DFT results

[r2SCAN] monoclinic K2MgZrSeS3 (Pm): mean S–neighbor distance (3 nearest neighbors) = 2.634 Å, mean Se–neighbor distance (3 nearest neighbors) = 2.702 Å
[r2SCAN] orthorhombic RbAlS2 (Ama2): a = 5.803 Å, unit-cell edge length b = 12.39 Å, lattice parameter c = 7.064 Å